KCu3SSe (space group P3m1) by DFT (LDA) => volume 22.0 Å³ per atom